According to HISS, the (010) surface of Mg2La3Au3Sn [Amm2] (6.5 Å film) has a theoretical E_gap of 0.00 eV.
According to r2SCAN+rVV10, the (001) surface of VF3 [Pnma] (7.8 Å film) has a magnetization M of 0.50 μB per atom.
At the MACE-MPA-0 (machine-learned potential) level, the (110) surface of Co2ZnSi [#225] (5.9 Å thick) shows an E_surf of 1.48 J/m^2.
At the optB88-vdW level, Ni substituting for V (site 1 of 3) in V5S8 [C2/m] (1 in 10) shows an average DOS within approximately ±0.4 eV of the Fermi level of 0.716 states/eV per atom, a spin polarization P close to the Fermi level of 13.45 %, a net spin magnetisation per cell of 4.706 Bohr magnetons and a largest atomic spin magnetic moment of 1.403 Bohr magnetons.
According to SevenNet-l3i5 (machine-learned potential), Hf4Zr8AgAu3 [#139] has a Hill shear modulus of 29.51 GPa, a Young's modulus (Voigt–Reuss–Hill average) of 81.01 GPa, an ω_max(Γ) of the simulation cell of 171.8 1/cm, a ΔH_mix relative to HfZr2Ag (P4/mmm) and HfZr2Au (P4/mmm) of 2.900 meV/atom, a Voigt-Reuss-Hill Poisson ratio ν_VRH of 0.373 and a longitudinal wave speed cL in a polycrystal of 3.754 km s⁻¹.
According to r2SCAN meta-GGA, the (110) surface of Co2Ni3 [#139] (5.2 Å thick) (remark: doubtful: it includes the strain energy of another functional's geometry) has an E_surf of 2.52 J/m^2.
According to HSE06 hybrid DFT, tellurium incorporated on the bromine sublattice (Te_Br) (site 3 of 6) in RbGaBr6 [#1] (substituted fraction x = 1/18) (remark: doubtful: it includes the strain energy of another functional's geometry) has a substitution energy E_sub of 2.33 eV.
At the r2SCAN meta-GGA level, manganese incorporated on the copper sublattice (Mn_Cu) (site 2 of 2) in BaCu3O4 [#65] (substituted fraction x = 1/12) (remark: doubtful: the moment doesn't fit the electron count, so bands are partly filled on this k-mesh) shows a net spin magnetisation per cell of 7.772 Bohr magnetons and a largest atomic spin magnetic moment of 3.323 Bohr magnetons.
At the DFT (PBEsol) level, neutral antisite palladium on the zirconium sublattice (Pd_Zr) in Zr6PtPd [#200] (simulation box of 32 atoms) shows an average DOS within approximately ±0.4 eV of the Fermi level of 1.047 states/eV per atom.
According to BEEF-vdW, Nb3CrC4 [Pm-3m] has an average DOS within approximately ±0.4 eV of the Fermi level of 0.401 states/eV per atom, a spin polarization P close to the Fermi level of 4.58 % and a largest atomic spin magnetic moment of 2.100 Bohr magnetons.
At the DFT (PBEsol) level, a neutral vacant hafnium site (Va_Hf) in Hf4NbN4 [#87] (simulation box of 36 atoms) shows an average DOS within approximately ±0.4 eV of the Fermi level of 0.373 states/eV per atom.
According to HSE06 hybrid DFT, cobalt incorporated on the gallium sublattice (Co_Ga) in a sheet of InGaSTe (substituted fraction x = 1/9) (remark: doubtful) has a net spin magnetisation per cell of 4 Bohr magnetons.
At the HSE06 hybrid DFT level, lutetium incorporated on the yttrium sublattice (Lu_Y) (site 2 of 2) in Y2ZnO4 [#12] (substituted fraction x = 1/8) shows a unit-cell parameter a of 13.36 Å, a unit-cell edge length b of 3.523 Å, a c lattice constant of 9.709 Å, an avg. dopant–NN distance (7 neighbors) of 2.320 Å and a change in average atomic volume of -0.595 %.
At the HSE06+D3 level, a sheet of InSiS3 [#162] (2-layer stack) shows a mean nearest-neighbour (NN) spacing of 2.235 Å, a vertical distance between the top and bottom atoms of 10.09 Å and a mean interlayer d-spacing of 6.736 Å.
At the r2SCAN meta-GGA level, Ti3PdPt2Ge2Si [#38] shows a Pt–neighbour distance averaged over the 4 closest atoms of 2.486 Å.
At the DFT (PBEsol) level, cobalt incorporated on the iron sublattice (Co_Fe) in YFeIrSi2 [#119] (substituted fraction x = 1/5) shows a substitution energy E_sub of -0.33 eV.
At the Tersoff (force field) level, ordered Si0.375Ge0.625 [#38] shows an ω_max(Γ) of the simulation cell of 481.4 1/cm and an enthalpy of mixing ΔH_mix with respect to pure I4/mmm silicon and I4/mmm germanium of 7.498 meV/atom.
At the DFT (PBEsol) level, a sheet of ordered InSe0.5S0.5 shows a valence band maximum below the vacuum level of 6.19 eV.
At the HISS level, Ag2CdSnTe4 [I-42m] shows a theoretical max. energy gap near EF of 0.940 eV and a theoretical ε(lowest unoccupied) − ε(highest occupied) of 0.940 eV.
At the HSE06 hybrid DFT level, Ti3Pb [#63] shows an average DOS within approximately ±0.4 eV of the Fermi level of 0.780 states/eV per atom.
At the r2SCAN+D3(BJ) level, a sheet of HfSeTe [P-3m1] (2 layers) shows a cleavage energy of 0.34 J/m^2.
According to PET-OMat-S (machine-learned potential), SrAu2Ga2Sn [#164] has a compression modulus of 51 GPa.
At the HSE06 hybrid DFT level, Si substituting for Ge (8-fold site) in Sr5Ge3 [I4/mcm] (1 in 12) (remark: doubtful: it includes the strain energy of another functional's geometry) shows a substitution energy E_sub of 0.57 eV.
According to HSE03, YMo2W2Cu3O12 [#12] has a magnetization M of 0.23 μB per atom.
At the HSE06 hybrid DFT level, the (11-20) surface of Hf4GaSnN2 [#187] (4.8 Å thick) shows a theoretical E_gap of 0.00 eV.
According to r2SCAN meta-GGA, the (11-20) surface of Pt2AuCu [#194] (6.9 Å thick) has a mean nearest-neighbour (NN) spacing of 2.597 Å, a distance between the top and bottom atomic planes of the slab of 5.728 Å and a minimum atomic pair distance r_min of 2.489 Å.
At the RS-DDH level, indium incorporated on the tin sublattice (In_Sn) in Tl2Sn2S3 [#15] (substituted fraction x = 1/8) shows a theoretical max. energy gap near EF of 0.736 eV, a theoretical ε(lowest unoccupied) − ε(highest occupied) of 0.736 eV, a net spin magnetisation per cell of 1 Bohr magnetons and a largest atomic spin magnetic moment of 0.185 Bohr magnetons.
According to MS-PBEl, Al substituting for Si in BaIr4Si4 [I4/m] (1 in 12) (remark: doubtful: it includes the strain energy of another functional's geometry) has a substitution energy E_sub of -0.02 eV.
At the DFT (PBEsol) level, gadolinium incorporated on the molybdenum sublattice (Gd_Mo) in rocksaline MgMoN2 (substituted fraction x = 1/8) (remark: doubtful) shows a net spin magnetisation per cell of 7.44 Bohr magnetons and a largest atomic spin magnetic moment of 6.765 Bohr magnetons.
At the DFT-LDA level, the (100) surface of RhPd3 [#139] (5.8 Å thick) (remark: doubtful: the average over energy may be far from the value at the Fermi level itself, and can even change the other way) shows an average DOS within approximately ±0.2 eV of the Fermi level of 2.095 states/eV per atom.
According to HSE06 hybrid DFT, sodium incorporated on the hafnium sublattice (Na_Hf) in Hf2ZrIr9 [#123] (substituted fraction x = 1/4) has a substitution energy E_sub of 6.36 eV.
According to HSE06 hybrid DFT, P substituting for Te in Ag2ZnSnS3Te [P1] (1 in 4) (remark: doubtful: a hybrid seldom loses a moment, so this one has probably kept a false state from its start) has a theoretical max. energy gap near EF of 0.708 eV, a theoretical ε(lowest unoccupied) − ε(highest occupied) of 0.000 eV, a net spin magnetisation per cell of 0.000 Bohr magnetons and a largest atomic spin magnetic moment of 0.006 Bohr magnetons.